Calculated properties

Compound; System; Theory; Remark; Lowest-energy charge state [e]
an extra Na atom in amorphous TiSi2O6; Fermi level at mid-gap; HSE06 on r2SCAN geometries; "not checked against measurements; a learned potential made the glass"; 1
In atom dissolved interstitially in amorphous SiO2; Fermi level at mid-gap; HSE06 on r2SCAN geometries; "not checked against measurements; a learned potential made the glass"; 1
Ru atom dissolved interstitially in amorphous La2Si2O7; Fermi level at mid-gap; DFT (r2SCAN); "not checked against measurements; a learned potential made the glass"; 2
one Ru interstitial in phosphorus-doped silica glass with one P per eight Si; Fermi level at mid-gap; HSE06 on r2SCAN geometries; "not checked against measurements; the glass is a bond-switching model"; 1
Cs atom dissolved interstitially in amorphous Al2O3; Fermi level at mid-gap; r2SCAN+rVV10 on r2SCAN geometries; "not checked against measurements; a learned potential made the glass"; 1
Y atom dissolved interstitially in amorphous Al2O3; Fermi level at mid-gap; DFT (r2SCAN); "not checked against measurements; a learned potential made the glass"; 3
In atom dissolved interstitially in amorphous Si2N2O; Fermi level at mid-gap; PBEsol on r2SCAN geometries; "not checked against measurements; a learned potential made the glass"; 1
extra Li atom in porous organosilicate dielectric (SiCOH) with 2 CH3 : 3 Si; Fermi level at mid-gap; PBEsol on r2SCAN geometries; "not checked against measurements; the glass is a bond-switching model"; 1
Na atom dissolved interstitially in amorphous Ta2O5; Fermi level at mid-gap; HSE06 on r2SCAN geometries; "not checked against measurements; a learned potential made the glass"; 1
an extra Cd atom in organosilicate glass (SiCOH) with two methyl groups to three Si; Fermi level at mid-gap; PBEsol on r2SCAN geometries; "not checked against measurements; the glass is a bond-switching model; no lower charge was tried"; 0.00
Sb atom dissolved interstitially in amorphous Al2O3; Fermi level at mid-gap; DFT (r2SCAN); "not checked against measurements; a learned potential made the glass"; 1
an extra Ca atom in organosilicate glass (SiCOH) with one methyl group to three Si; Fermi level at mid-gap; HSE06 on r2SCAN geometries; "not checked against measurements; the glass is a bond-switching model"; 2